formula  case  theory  remark  maximum stable charge [e]
alpha-gallium nitride  defect pair of a P-on-N substitution and a Li-on-Ga substitution  HSE06  Li_Ga–P_N(+4) can rearrange into a lower defect; Li_Ga–P_N(+4) has rearranged away from the named sites; Li_Ga–P_N can rearrange into a lower defect; shallow levels aren't counted  4